DFT results

1. FrInTe2 (P63/mmc), on the lattice of FrLuTe2: r²SCANh theoretical min. direct gap 1.382 eV
2. rhombohedral In3Ga5P2As6 (R3m, #160), at 2 GPa: HSE theoretical min. direct gap 0.805 eV
3. LiSnN (P63mc): HSE theoretical min. direct gap 2.391 eV
4. IrPS (P213), +2.4% uniaxial strain along [001]: HSE theoretical min. direct gap 3.129 eV, strain energy E_s 11.72 meV/atom, uniaxial normal stress (compression negative) 10.26 GPa
5. trigonal K3HCl2 (P-3m1, #164), +0.75% uniaxial strain along [11-20]: GGA-PBEsol theoretical min. direct gap 4.118 eV
6. monoclinic CdY4Se7 (Cm, #8): HSE theoretical min. direct gap 1.974 eV
7. tetragonal GeSi4C5 (I-4, #82), on the lattice of SnSi4C5: GGA-PBEsol theoretical min. direct gap 1.971 eV
8. tetragonal Cs2SCl4IBr (I4mm, #107): r²SCAN theoretical min. direct gap 1.915 eV
9. Na2GaI3 (Immm): PBEsol0 theoretical min. direct gap 3.909 eV
10. wurtzite ZnS (P6_3mc, #186), -1.6% uniaxial strain along [11-20]: DD-RSH-CAM theoretical min. direct gap 3.967 eV; vs measured: unstrained ZnS (2H, P63mc): band gap 3.91 eV (2 K, gap at Gamma)
11. monoclinic Ag2SnPbBr6 (Cm, #8), +2% biaxial strain in the (001) plane, other dimensions held: HSE theoretical min. direct gap 3.745 eV
12. monoclinic CdMg3S2Te2 (Pm, #6), -0.75% biaxial strain in the (001) plane: HISS theoretical min. direct gap 2.191 eV